{"formula": "Pt6CuGa", "sg": "P4/mmm", "xc": "DFT-r2SCAN", "⟨V_Bader⟩(Pt) [Å^3]": 16.2, "⟨V_Bader⟩(Cu) [Å^3]": 10.0, "⟨V_Bader⟩(Ga) [Å^3]": 10.0}
{"formula": "WFeSi", "sg": "F4̄3m", "xc": "DFT-r2SCAN", "⟨V_Bader⟩(W) [Å^3]": 15.2, "⟨V_Bader⟩(Fe) [Å^3]": 12.5, "⟨V_Bader⟩(Si) [Å^3]": 14.1}
{"formula": "MnCuAs", "sg": "Pnma", "xc": "DFT-r2SCAN", "⟨V_Bader⟩(Mn) [Å^3]": 12.3, "⟨V_Bader⟩(Cu) [Å^3]": 12.4, "⟨V_Bader⟩(As) [Å^3]": 20.8}
{"formula": "CrMn₆P₄", "sg": "P6̄m2", "xc": "DFT-r2SCAN", "⟨V_Bader⟩(Cr) [Å^3]": 11.0, "⟨V_Bader⟩(Mn) [Å^3]": 10.3, "⟨V_Bader⟩(P) [Å^3]": 16.2}
{"formula": "ZrTaNi", "sg": "Fmmm", "xc": "DFT-r2SCAN", "⟨V_Bader⟩(Zr) [Å^3]": 15.2, "⟨V_Bader⟩(Ta) [Å^3]": 19.2, "⟨V_Bader⟩(Ni) [Å^3]": 15.6}
{"formula": "Sr₂Rh₂ZnGa", "sg": "Ibam", "xc": "DFT-r2SCAN", "⟨V_Bader⟩(Sr) [Å^3]": 21.2, "⟨V_Bader⟩(Rh) [Å^3]": 31.3, "⟨V_Bader⟩(Zn) [Å^3]": 15.6, "⟨V_Bader⟩(Ga) [Å^3]": 15.4}
{"formula": "Sb₃AsS₆", "sg": "Cmc2₁", "xc": "r²SCAN+rVV10", "⟨V_Bader⟩(Sb) [Å^3]": 24.9, "⟨V_Bader⟩(As) [Å^3]": 20.4, "⟨V_Bader⟩(S) [Å^3]": 28.9}
{"formula": "CaScZn₄", "sg": "F4̄3m", "xc": "DFT-r2SCAN", "⟨V_Bader⟩(Ca) [Å^3]": 13.5, "⟨V_Bader⟩(Sc) [Å^3]": 13.7, "⟨V_Bader⟩(Zn) [Å^3]": 20.0}
{"formula": "SrPa₂N₄", "sg": "Cmcm", "xc": "DFT-r2SCAN", "⟨V_Bader⟩(Sr) [Å^3]": 17.3, "⟨V_Bader⟩(Pa) [Å^3]": 17.0, "⟨V_Bader⟩(N) [Å^3]": 15.6}
{"formula": "Y₂NiIr₄P₃", "sg": "P4̄m2", "xc": "DFT-r2SCAN", "⟨V_Bader⟩(Y) [Å^3]": 13.9, "⟨V_Bader⟩(Ni) [Å^3]": 11.3, "⟨V_Bader⟩(Ir) [Å^3]": 19.3, "⟨V_Bader⟩(P) [Å^3]": 14.2}
{"formula": "Ti5Co6Ga", "sg": "Immm", "xc": "DFT-r2SCAN", "⟨V_Bader⟩(Ti) [Å^3]": 9.6, "⟨V_Bader⟩(Co) [Å^3]": 15.7, "⟨V_Bader⟩(Ga) [Å^3]": 14.2}
{"formula": "La₂OS₂", "sg": "Ibam", "xc": "DFT-r2SCAN", "⟨V_Bader⟩(La) [Å^3]": 20.4, "⟨V_Bader⟩(O) [Å^3]": 12.5, "⟨V_Bader⟩(S) [Å^3]": 29.9}
{"formula": "BaSrNiF₆", "sg": "P3̄1c", "xc": "r²SCAN+U", "⟨V_Bader⟩(Ba) [Å^3]": 26.7, "⟨V_Bader⟩(Sr) [Å^3]": 17.4, "⟨V_Bader⟩(Ni) [Å^3]": 8.9, "⟨V_Bader⟩(F) [Å^3]": 17.3}
{"formula": "Rh₂Te", "sg": "P6̄2m", "xc": "DFT-r2SCAN", "⟨V_Bader⟩(Rh) [Å^3]": 16.2, "⟨V_Bader⟩(Te) [Å^3]": 17.6}
{"formula": "Cu₂RhBr₆", "sg": "C2/m", "xc": "r²SCAN+U+rVV10", "⟨V_Bader⟩(Cu) [Å^3]": 12.4, "⟨V_Bader⟩(Rh) [Å^3]": 14.6, "⟨V_Bader⟩(Br) [Å^3]": 29.2}
{"formula": "ScMoFe₄", "sg": "F4̄3m", "xc": "DFT-r2SCAN", "⟨V_Bader⟩(Sc) [Å^3]": 10.0, "⟨V_Bader⟩(Mo) [Å^3]": 18.3, "⟨V_Bader⟩(Fe) [Å^3]": 13.5}